When MgIr2Sn2 [P-3m1, No. 164] is calculated with HSE, the C33 is 310.8 GPa, the C44 is 55.64 GPa, the Voigt-Reuss-Hill Poisson ratio ν_VRH is 0.318, the vL (polycrystal) is 4.406 km/s, the polycrystalline shear wave velocity is 2.275 km/s and the elastic-constant Debye temperature TD is 286.1 K. When Al5As4Sb [I-4m2, No. 119] is calculated with GGA-PBEsol, the C33 is 99.94 GPa, the C44 is 47.00 GPa, the Voigt-Reuss-Hill Poisson ratio ν_VRH is 0.270, the Vickers hardness HV from an empirical formula is 5.544 GPa, the vL (polycrystal) is 5.508 km/s and the polycrystalline shear wave velocity is 3.090 km/s. We ran GGA-PBEsol on Ti2Ru4RhAl3 [P4mm] and found that its C33 is 383.0 GPa, its C44 is 96.94 GPa, its Voigt-Reuss-Hill Poisson ratio ν_VRH is 0.285, its vL (polycrystal) is 6.680 km/s, its polycrystalline shear wave velocity is 3.663 km/s and its elastic-constant Debye temperature TD is 509.4 K. When SrPt2Cu3 [P6/mmm] is calculated with GGA-PBEsol, the C33 is 265.4 GPa, the C44 is 61.34 GPa, the polarization-averaged intraband plasma energy is 5.066 eV, the ωp (basal plane) is 4.741 eV, the c-axis unscreened plasma energy is 5.661 eV and the (ρλ)_avg over directions is 13.63 10⁻¹⁶ Ω m². When Na2BaPtO4 [I-4m2, No. 119] is calculated with GGA-PBEsol, the C33 is 82.79 GPa, the C44 is 21.72 GPa, the Voigt-Reuss-Hill Poisson ratio ν_VRH is 0.291, the vL (polycrystal) is 4.230 km/s, the polycrystalline shear wave velocity is 2.297 km/s and the elastic-constant Debye temperature TD is 309.2 K. We ran GGA-PBEsol on Sc3Au2Cu [P4/mmm] and found that its C33 is 150.4 GPa, its C44 is 56.20 GPa, its polarization-averaged intraband plasma energy is 4.984 eV, its ωp (basal plane) is 5.263 eV, its c-axis unscreened plasma energy is 4.372 eV and its (ρλ)_avg over directions is 10.46 10⁻¹⁶ Ω m². We ran GGA-PBEsol on BaLuCu2Ge2 [P-3m1] and found that its C33 is 103.7 GPa, its C44 is 35.45 GPa, its polarization-averaged intraband plasma energy is 3.240 eV, its ωp (basal plane) is 3.493 eV, its c-axis unscreened plasma energy is 2.664 eV and its (ρλ)_avg over directions is 23.21 10⁻¹⁶ Ω m². When La2PtNiN [P4/mmm] is calculated with HSE, the C33 is 231.9 GPa, the C44 is 24.47 GPa, the Voigt-Reuss-Hill Poisson ratio ν_VRH is 0.334, the vL (polycrystal) is 4.238 km/s, the polycrystalline shear wave velocity is 2.117 km/s and the elastic-constant Debye temperature TD is 262.0 K. We ran GGA-PBEsol on Sc4InGaN2 [P-6m2, No. 187] and found that its C33 is 218.2 GPa, its C44 is 70.13 GPa, its Voigt-Reuss-Hill Poisson ratio ν_VRH is 0.223, its vL (polycrystal) is 6.501 km/s, its polycrystalline shear wave velocity is 3.884 km/s and its elastic-constant Debye temperature TD is 507.2 K. We ran GGA-PBEsol on AgTaO3 [R-3c] and found that its C33 is 274.4 GPa, its C44 is 77.39 GPa, its Voigt-Reuss-Hill Poisson ratio ν_VRH is 0.337, its vL (polycrystal) is 5.623 km/s, its polycrystalline shear wave velocity is 2.788 km/s and its elastic-constant Debye temperature TD is 407.3 K. When Cu2InBTe4 [I-4, No. 82] is calculated with GGA-PBEsol, the C33 is 87.46 GPa, the C44 is 36.22 GPa, the largest normal-mode wavenumber at the simulation cell's Brillouin-zone center is 479.9 1/cm, the Voigt-Reuss-Hill Poisson ratio ν_VRH is 0.306, the vL (polycrystal) is 3.966 km/s and the polycrystalline shear wave velocity is 2.095 km/s. We ran GGA-PBEsol on Mg4PtPdGe2 [P-6m2, No. 187] and found that its C33 is 146.6 GPa, its C44 is 42.26 GPa, its Voigt-Reuss-Hill Poisson ratio ν_VRH is 0.277, its vL (polycrystal) is 4.883 km/s, its polycrystalline shear wave velocity is 2.713 km/s and its elastic-constant Debye temperature TD is 346.0 K.